Simulation summary

With hybrid DFT (HSE06), we obtain for Sn5GeSi3C [Cm, No. 8] ((001) plane strained biaxially by -3%) a calculated VBM–CBM gap of 0.00 eV.
Calculations on Mg3Y6Cu2Ni [Cmmm, No. 65] with DFT (PBEsol) yield a calculated VBM–CBM gap of 0.00 eV.
Calculations on 2H-tantalum(IV) sulfide ((0001) plane strained biaxially by +3%) with rVV10 yield a calculated VBM–CBM gap of 0.00 eV.
With HSE12s, we obtain for GeN2 [Pa-3, No. 205] (using the SiN2 cell parameters) a calculated VBM–CBM gap of 5.88 eV.